r2SCAN+rVV10 predicts that Ag2Ga2Te3S (space group C2) (at 300 K) has a grain-interior phonon thermal conductivity parallel to a at 100 nm grain size of 0.62 W m-1 K-1, a b-axis κph within one 100 nm crystallite of 0.61 W m-1 K-1 and a lattice contribution to the thermal conductivity along c within one grain of size 100 nm of 0.57 W m-1 K-1.
r2SCAN+rVV10 gives TlAgI₂ (space group I4/mcm) (remark: without LO-TO splitting) a highest Γ-point phonon frequency of 133 cm⁻¹.
r2SCAN + SOC predicts that holes in Zn₂TiO₄ (space group Imma) has an absolute Seebeck coefficient S(T = 300 K) at doping level N = 1e+18 cm⁻³ of 563 μV/K, an absolute Seebeck coefficient S(T = 300 K) at doping level N = 1e+19 cm⁻³ of 366 μV/K, an absolute Seebeck coefficient S(T = 300 K) at doping level N = 1e+20 cm⁻³ of 180 μV/K and an absolute Seebeck coefficient S(T = 300 K) at doping level N = 1e+21 cm⁻³ of 67 μV/K.
r2SCAN meta-GGA predicts that BaMg₅Si₃ (space group Cmcm) has a one-dimensional r.m.s. amplitude of vibration of barium atoms at 298 K of 0.124 Å, a one-dimensional r.m.s. amplitude of vibration of magnesium atoms at 298 K of 0.114 Å and a one-dimensional r.m.s. amplitude of vibration of silicon atoms at 298 K of 0.101 Å.
r2SCAN meta-GGA gives CuMg₂GaS₄ (space group I4̄2m) (remark: signs depend on the cell's orientation) an electro-optical coefficient r63 of 0.60 pm/V and an electro-optical coefficient r41 of -0.31 pm/V.
r2SCAN+rVV10 predicts that In₂Te₃ (space group Imm2) (T = 600 K) has an a-axis phonon thermal conductivity κph of 1.1 W m-1 K-1, a lattice contribution to the b-axis thermal conductivity of 0.60 W m-1 K-1 and a c-axis lattice thermal conductivity of 0.54 W m-1 K-1.
r2SCAN meta-GGA gives Ba2Sc2O5 (space group Pnma) a mean onsite force constant of the barium atoms of 120 N/m, a mean onsite force constant of the scandium atoms of 276 N/m and a mean onsite force constant of the oxygen atoms of 142 N/m.
r2SCAN+rVV10 gives BiAl₂Se₄ (space group P4/nnc) a phonon free energy Fph(50 K) of 33 meV/atom, a phonon free energy Fph(100 K) of 28 meV/atom, a phonon free energy Fph(200 K) of 6 meV/atom, a phonon free energy Fph(298 K) of -25 meV/atom, a phonon free energy Fph(600 K) of -165 meV/atom and a phonon free energy Fph(1000 K) of -408 meV/atom.
r2SCAN + SOC gives holes in Ba₃TeS₂ (space group P3̄m1) an absolute Seebeck coefficient S(T = 900 K) at doping level N = 1e+18 cm⁻³ of 646 μV/K, an absolute Seebeck coefficient S(T = 900 K) at doping level N = 1e+19 cm⁻³ of 449 μV/K, an absolute Seebeck coefficient S(T = 900 K) at doping level N = 1e+20 cm⁻³ of 258 μV/K and an absolute Seebeck coefficient S(T = 900 K) at doping level N = 1e+21 cm⁻³ of 123 μV/K.
r2SCAN + SOC gives holes in GaAlS₃ (space group Cc) a maximum PF/τ at 300 K of 13 ×10¹⁰ W/(m K² s), a maximum PF/τ at 600 K of 26 ×10¹⁰ W/(m K² s) and a maximum PF/τ at 900 K of 33 ×10¹⁰ W/(m K² s).
r2SCAN + SOC gives holes in BaMgZn2F8 (space group P-1) an absolute Seebeck coefficient S(T = 300 K) at doping level N = 1e+18 cm⁻³ of 739 μV/K, an absolute Seebeck coefficient S(T = 300 K) at doping level N = 1e+19 cm⁻³ of 541 μV/K, an absolute Seebeck coefficient S(T = 300 K) at doping level N = 1e+20 cm⁻³ of 346 μV/K and an absolute Seebeck coefficient S(T = 300 K) at doping level N = 1e+21 cm⁻³ of 169 μV/K.
r2SCAN + SOC predicts that electrons in NaY(BH₄)₄ (space group Cmcm) has an absolute Seebeck coefficient S(T = 600 K) at doping level N = 1e+18 cm⁻³ of -644 μV/K, an absolute Seebeck coefficient S(T = 600 K) at doping level N = 1e+19 cm⁻³ of -446 μV/K, an absolute Seebeck coefficient S(T = 600 K) at doping level N = 1e+20 cm⁻³ of -251 μV/K and an absolute Seebeck coefficient S(T = 600 K) at doping level N = 1e+21 cm⁻³ of -87 μV/K.